Calculated properties

| crystal | system | functional | remark | result |
|---|---|---|---|---|
| the reaction SiBr2CH3* → SiBrCH3* + Br* on W(110) | - | rev-vdW-DF2 | not checked against measurements | energy change of the surface reaction, each species adsorbed on its own 1.82 eV |
| *BH$_2$OH → *BHOH + *H over Mo(110) | - | optB88-vdW//rev-vdW-DF2 | not checked against measurements | energy change of the surface reaction, each species adsorbed on its own -0.03 eV |
| Ru(0001) at a terrace loading of 1.0 F/nm² | etch step *RuF4 + *F → RuF5(g) (the Ru is an adatom, and takes F from the terrace), 1.01 nm² surface cell | r2SCAN+rVV10 | not checked against measurements; other bonds change too; the open-shell product is less sure | ΔE to the separated products 5.22 eV; E$_{des}$ of the gaseous product 5.24 eV; desorption energy of the gas-phase product from its most stable adsorbed configuration found 4.84 eV |
| *CH$_2$C(C)C → *CHC(C)C + *H over Ni(111) | - | rev-vdW-DF2 | not checked against measurements | energy change of the surface reaction, each species adsorbed on its own 0.40 eV |
| surface reaction Si$_3$H$_8$* + F* → SiH$_3$SiH$_2$SiH$_2$* + HF* on the Si-terminated Mo$_3$Si(110) surface | - | optB88-vdW//rev-vdW-DF2 | not checked against measurements; an adsorbate has partly split | energy change of the surface reaction, each species adsorbed on its own 1.10 eV |
| H-capped silicon (100)-(2×1) surface, one H on each atom of the dimers | reaction Si-H* + Ru(cymene)(chd) → Si-Ru(chd)(cymene·H)* (Ru(cymene)(chd) = (1,3-cyclohexadiene)(p-cymene)ruthenium), 1.18 nm² supercell | r2SCAN+rVV10 | not checked against measurements; the product is barely a minimum | energy of the adsorbed products relative to the separated reactants 0.32 eV |
| breakdown of CCN already adsorbed on Co/Si-terminated CoSi(100) into CN* and adsorbed C | - | r2SCAN+rVV10//rev-vdW-DF2 | not checked against measurements; the surface itself rearranges; the slab's lower magnetic state isn't used | energy change of the surface reaction, each species adsorbed on its own 0.67 eV |
| Si(001)-2x1:H containing one Sb atom in the subsurface position right below the reaction site | reaction H* + H* → H2(g) (recombinative desorption) at the two atoms of one dimer (Si-H and Si-H), 2.36 nm² surface cell | rev-vdW-DF2//r2SCAN+rVV10 | not checked against measurements | E$_{rxn}$ to fully separated products 1.10 eV; ΔE$_r$ to the adsorbed product state, prior to desorption 1.07 eV; product desorption energy 0.03 eV |
| *TiF → *Ti + *F on TiSi$_2$(021) (C49 phase, Si-terminated, a < c < b) | - | optB88-vdW//rev-vdW-DF2 | this method puts whole depositions too far uphill | energy change of the surface reaction, each species adsorbed on its own 0.91 eV |
| dried non-crystalline SiO$_2$ featuring exposed, strained Si sites and free OH groups at an areal density of 1.4 nm⁻² | reaction MoO2Cl2 → MoO2Cl2* (in which the surface's O-Si bond parts) at a full inhibitor layer of aniline (bound by aniline → C6H6N* + H*; 1.4 per nm²), less one molecule per cell,, 1.45 nm² supercell | optB88-vdW//r2SCAN+rVV10 | not checked against measurements; one patch of a glass that a learned potential made; the slab has a lower form | energy of the adsorbed products relative to the separated reactants -1.98 eV |
| reaction Mo((CH3)3CN)2(N(CH3)2)2(NH)* → Mo((CH3)3CN)2(N(CH3)2)(NH)* + N(CH3)2* on Mo/N-terminated β-Mo2N(001) | - | rev-vdW-DF2 | this method puts whole depositions too far uphill; the program warned about an electronic state | energy change of the surface reaction, each species adsorbed on its own -1.59 eV |
| surface reaction NH$_2$(ads) + O(ads) → NH(ads) + OH(ads) on N-terminated ε-TaN(10-11) | - | RPBE//rev-vdW-DF2 | not checked against measurements | energy change of the surface reaction, each species adsorbed on its own 0.53 eV |